Formula; Symmetry; System; Theory; Remark; Result
Na₂LaSbTe₄; P2/m; -; HSEsol; -; "hole mass (harmonic mean over directions) 0.302 m_e; shear modulus (Hill average) 17.52 GPa; Young's modulus (Hill average) 44.18 GPa; Poisson's ratio (Hill average) 0.261; longitudinal speed of sound in a polycrystal 3.210 km/s; transverse speed of sound in a polycrystal 1.826 km/s"
CsRbH₂Cl₄; I422; -; SG4; doubtful; hole mass (harmonic mean over directions) 1.669 m_e
BaLaCuS₃; P2₁/m; -; BEEF-vdW; -; hole mass (harmonic mean over directions) 1.655 m_e
CdAt₂; R3̄m; freestanding sheet, 1-layer; TASK; -; hole mass (harmonic mean over directions) 0.588 m_e
K4BiSb3S4Se4; Cm; -; r²SCAN; doubtful; hole mass (harmonic mean over directions) 1.097 m_e
GaAl4P4As; Cm; -; WC; -; hole mass (harmonic mean over directions) 0.327 m_e
Cs₂SnHgBr₆; R3̄; -; r²SCAN; -; hole mass (harmonic mean over directions) 0.445 m_e
ThTlAuS3; Cmcm; -; TM; -; "hole mass (harmonic mean over directions) 0.809 m_e; median energy of the optical transitions 4.534 eV"
NaCu₃ZrTe₂S₂; Cmm2; -; PBEsol; -; "hole mass (harmonic mean over directions) 0.434 m_e; shear modulus (Hill average) 21.99 GPa; Young's modulus (Hill average) 56.64 GPa; highest zone-centre vibration of the computed cell 431.5 cm⁻¹; Poisson's ratio (Hill average) 0.288; longitudinal speed of sound in a polycrystal 3.803 km/s"
Cd₃Pb₅Sn₂Se₄Te₆; C2; -; r²SCAN; doubtful: the gap is so narrow that the bands may be inverted; hole mass (harmonic mean over directions) 0.123 m_e
Ag₃Ga₂AlS₆; I4̄; -; PBEsol; -; hole mass (harmonic mean over directions) 0.468 m_e
Cs₂Cu₂SSe; Amm2; -; r²SCAN; doubtful; hole mass (harmonic mean over directions) 0.595 m_e
Tl₃SbAs₂Te₆; C2/m; -; HSE06; -; "hole mass (harmonic mean over directions) 0.212 m_e; energy of mixing from TlAsTe2 and TlSbTe2 in the R-3m structure 4.849 meV/atom"
Cd₂SnS₄; I4̄; -; HSE06; -; hole mass (harmonic mean over directions) 0.541 m_e
AlGa₂S₃; Cm; -; PBEsol+D3(BJ); -; hole mass (harmonic mean over directions) 0.966 m_e
AlAsO₄; Cmmm; -; PBEsol; -; "hole mass (harmonic mean over directions) 1.243 m_e; shear modulus (Hill average) 145.4 GPa; Young's modulus (Hill average) 357.7 GPa; Poisson's ratio (Hill average) 0.230; longitudinal speed of sound in a polycrystal 9.034 km/s"
Sr2ZnSeO6; Fm-3m; -; r²SCAN; doubtful; hole mass (harmonic mean over directions) 1.132 m_e
Cd₂Ge₂P₃As; C2; -; PBEsol; -; "hole mass (harmonic mean over directions) 0.104 m_e; shear modulus (Hill average) 34.78 GPa; Young's modulus (Hill average) 89.53 GPa; highest zone-centre vibration of the computed cell 369.8 cm⁻¹; Poisson's ratio (Hill average) 0.287; longitudinal speed of sound in a polycrystal 4.881 km/s"
YHOSe; P2₁/m; -; mBEEF; doubtful; hole mass (harmonic mean over directions) 0.889 m_e
SnSi₅N₈; Pm; -; TASK; -; hole mass (harmonic mean over directions) 1.155 m_e
In₂Al₃P₅; C2; -; PBEsol; -; "hole mass (harmonic mean over directions) 0.285 m_e; shear modulus (Hill average) 39.94 GPa; Young's modulus (Hill average) 102.5 GPa; Poisson's ratio (Hill average) 0.283; Vickers hardness (empirical estimate) 6.031 GPa"
Ge₄SSe₃; Cmc2₁; -; r²SCAN+rVV10; -; hole mass (harmonic mean over directions) 1.095 m_e
Zn6SnO8; Fm-3m; -; AM05; -; hole mass (harmonic mean over directions) 0.814 m_e
MnC2O6; R-3; -; HISS; doubtful; hole mass (harmonic mean over directions) 2.141 m_e
LaH2Cl; R-3m; sheet, 3 layers; r²SCAN+D4; -; hole mass (harmonic mean over directions) 0.347 m_e
CuCoS2; R-3m; -; TM; -; hole mass (harmonic mean over directions) 0.996 m_e
Cs₂Ga₂P₂O; C2/m; -; OFR2; -; hole mass (harmonic mean over directions) 1.718 m_e
Al₂GeSe; I4̄2d; -; PBEsol; -; "hole mass (harmonic mean over directions) 0.521 m_e; shear modulus (Hill average) 30.44 GPa; Young's modulus (Hill average) 78.19 GPa; elastic constant C11 85.64 GPa; elastic constant C12 49.09 GPa"
CsRbK₂Ca₄Sb₄; I4mm; -; HSEsol; -; hole mass (harmonic mean over directions) 2.106 m_e
SrC2; C2/m; -; r²SCAN; doubtful; hole mass (harmonic mean over directions) 3.426 m_e
BaPdO3; P63mc; -; LDA; doubtful; hole mass (harmonic mean over directions) 3.204 m_e
Ba₄Ca₂SnGeTe₈; C2/m; -; PBEsol; doubtful; hole mass (harmonic mean over directions) 0.695 m_e